Task: estimate the GGA-PBEsol result for a neutral iridium vacancy defect in IrGe2 (C2/m) (supercell of 36 atoms).
Answer: DOS within ~0.4 eV of EF 0.351 states/eV per atom

Task: estimate the GGA-PBEsol result for titanium on the hafnium site in YHfGe (P4/nmm) (1 in every 8 substituted).
Answer: substitution energy E_sub -0.09 eV

Task: estimate the r²SCAN+SOC result for a (11-20) slab of WMo2AlN4 (P3m1) (5.9 Å thick layer).
Answer: electron affinity χ 3.75 eV

Q: What does TM give for zinc on the gold site in Ba2CaAu (P4/mmm) (1 in every 8 substituted)?
A: The DOS within ~0.4 eV of EF is 1.060 states/eV per atom.

Q: What does HSE06+D3(BJ) give for a sheet of NbTi2SnS8 (C2) (1 layer)?
A: The calculated electronic band gap is 0.00 eV.

Task: estimate the BEEF-vdW result for Be2ZnSe3 (Cc).
Answer: calculated electronic band gap 2.86 eV

Task: estimate the r²SCAN+rVV10 result for MgFeF4 (C2/c) (remark: doubtful).
Answer: conduction-band effective mass 5.88 m₀

Task: estimate the HISS result for gallium on the indium site in roquesite (CuInS2) (25% Ga doping).
Answer: calculated largest energy gap near the Fermi level 2.134 eV and calculated ε(lowest unoccupied) − ε(highest occupied) 2.134 eV
As measured, undoped CuInS2 (chalcopyrite, I-42d) has a band gap of 1.55 eV.

Q: What does rVV10 give for an ultrathin sheet of In2SiS2Se (P-1) (number of layers: 2)?
A: The VBM depth below vacuum is 4.88 eV.

Q: What does PET-MAD-S 1.6 (machine-learned potential) give for Cd2ZnTe3 (C2)?
A: The E_f is -0.58 eV per atom.

Q: What does r²SCAN give for a (001) slab of Zn2ZrF8 (C2/m) (8.5 Å thick layer)?
A: The specific surface energy is 0.18 J m-2.

Q: What does r²SCAN give for Hg2Zn3Se3STe (Pm)?
A: The E_f is -0.51 eV per atom.